First-principles data

* BaSrTa4O12 (space group P2/m): HSE mean distance from Ba to its 10 nearest neighbours 2.844 Å, mean distance from Sr to its 10 nearest neighbours 2.806 Å